Simulation summary

Sm2(Se2O5)2(SeO3) in P21/c by HSE (remark: 4f levels left out) → calculated bandgap 5.12 eV
AcKSe$_4$Sr$_2$ in #10 by HSE → calculated bandgap 2.36 eV
Ra2YbRuO6 in Fm-3m by HSE → calculated bandgap 2.22 eV
CaHMnP in #129 by HSE → calculated bandgap 1.32 eV